With r2SCAN meta-GGA, we obtain for CaMgPt₂Ga in I4̄m2, No. 119 a computed SOC-corrected band gap of 0.00 eV. Calculations on SrPt₃Sb₂ in C2/m, No. 12 with r2SCAN meta-GGA yield a computed SOC-corrected band gap of 0.00 eV. With r2SCAN meta-GGA, we obtain for YAcAu₂Si₂ in P3̄m1, No. 164 a computed SOC-corrected band gap of 0.00 eV. With r2SCAN meta-GGA, we obtain for HfTi₃P in Pnma, No. 62 a computed SOC-corrected band gap of 0.00 eV. Calculations on InGe₂SbTe₅ in P3m1, No. 156 with r²SCAN+rVV10 yield a computed SOC-corrected band gap of 0.00 eV. With HSE06 hybrid DFT, we obtain for Th₂CF₂ in P3̄m1, No. 164 a computed SOC-corrected band gap of 0.00 eV. With HSE06 hybrid DFT, we obtain for BaInTe₂ in P2₁/c, No. 14 a computed SOC-corrected band gap of 0.00 eV. With r2SCAN meta-GGA, we obtain for Ca₄MgIr in C2/c, No. 15 a computed SOC-corrected band gap of 0.00 eV.